Q: What does PBE0 give for substitutional In on the Hf site adjacent to substitutional Sr on the Hf site in monoclinic HfO2 (remark: the host may rearrange around In_Hf–Sr_Hf(+2); the host may rearrange around Sr_Hf(+2))?
A: The Eb (energy released on pairing) for In_Hf^{0} + Sr_Hf^{2+} → (In_Hf–Sr_Hf)^{2+} is 0.29 eV.

Q: What does hybrid DFT (HSE06) give for substitutional Mg on the Hf site adjacent to substitutional Ti on the Hf site in ordered Hf0.5Zr0.5O2 (Pc) (chemically ordered alloy) (remark: the host may rearrange around Mg_Hf(0))?
A: The Eb (energy released on pairing) for Mg_Hf^{0} + Ti_Hf^{0} → (Mg_Hf–Ti_Hf)^{0} is 0.37 eV.

Q: What does hybrid DFT (HSE06) give for substitutional F on the O site adjacent to a missing Ge atom in quartz-type GeO2 (remark: a lower state of F_O–v_Ge(+2) may be missing; F_O–v_Ge can rearrange into a lower defect; v_Ge can rearrange into a lower defect)?
A: The Eb (energy released on pairing) for F_O^{+} + v_Ge^{0} + h⁺ → (F_O–v_Ge)^{2+} is 4.22 eV.

Task: estimate the hybrid DFT (HSE06) result for a vacancy of Si next to interstitial O in diamond cubic Si (Fd-3m).
Answer: Eb (energy released on pairing) for v_Si^{+} + O_i^{0} → (v_Si–O_i)^{+} 1.84 eV, Eb (energy released on pairing) for v_Si^{0} + O_i^{0} → (v_Si–O_i)^{0} 1.91 eV and Eb (energy released on pairing) for v_Si^{-} + O_i^{0} → (v_Si–O_i)^{-} 1.75 eV

Q: What does hybrid DFT (HSE06) give for As on Si's site next to O on C's site in 4H-SiC (P63mc)?
A: The Eb (energy released on pairing) for As_Si^{+} + O_C^{2+} → (As_Si–O_C)^{3+} is -1.65 eV, the Eb (energy released on pairing) for As_Si^{+} + O_C^{+} → (As_Si–O_C)^{2+} is 0.38 eV and the Eb (energy released on pairing) for As_Si^{+} + O_C^{0} → (As_Si–O_C)^{+} is 2.09 eV.

Task: estimate the hybrid DFT (HSE06) result for Hf on Al's site next to N on O's site in theta-Al2O3 (C2/m).
Answer: Eb (energy released on pairing) for EF at midgap 0.96 eV, Eb (energy released on pairing) for EF at the CBM -0.02 eV and Eb (energy released on pairing) for neutral defects 3.96 eV

Q: What does PBE0 give for F on O's site next to Mg on Zr's site in monoclinic ZrO2 (P21/c)?
A: The Eb (energy released on pairing) for F_O^{+} + Mg_Zr^{2-} → (F_O–Mg_Zr)^{-} is 0.90 eV.

Q: What does hybrid DFT (HSE06) give for substitutional Sn on the Ga site adjacent to substitutional Sn on the Ga site in cubic AsGa?
A: The Eb (energy released on pairing) for Sn_Ga^{+} + Sn_Ga^{+} → (Sn_Ga–Sn_Ga)^{2+} is -0.29 eV.

Task: estimate the PBE0 result for substitutional Li on the Zn site adjacent to substitutional N on the O site in B4 OZn (remark: the host may rearrange around Li_Zn–N_O(+2); Li_Zn probably holds its hole too weakly here; the host may rearrange around N_O(+3)).
Answer: Eb (energy released on pairing) for Li_Zn^{-} + N_O^{3+} → (Li_Zn–N_O)^{2+} 2.26 eV

Q: What does DFT (r2SCAN) give for substitutional Mg on the B site adjacent to a missing B atom in h-BN (remark: Mg_B–v_B(+1) can rearrange into a lower defect; Mg_B–v_B can rearrange into a lower defect; v_B can rearrange into a lower defect)?
A: The Eb (energy released on pairing) for Mg_B^{+} + v_B^{0} → (Mg_B–v_B)^{+} is 2.93 eV.

Task: estimate the DFT (r2SCAN) result for substitutional O on the N site adjacent to an interstitial H atom in beta-N4Si3 (P63/m) (remark: the host may rearrange around O_N–H_i(-4); some electrons of O_N–H_i(-4) may be the host's own; O_N–H_i(-4) may not be converged; the host may rearrange around O_N(-3); some electrons of O_N(-3) may be the host's own).
Answer: Eb (energy released on pairing) for O_N^{3-} + H_i^{-} → (O_N–H_i)^{4-} -0.61 eV

Task: estimate the hybrid DFT (HSE06) result for substitutional Sn on the Si site adjacent to substitutional Sn on the Si site in alpha-quartz O2Si (P3221).
Answer: Eb (energy released on pairing) for neutral defects -0.19 eV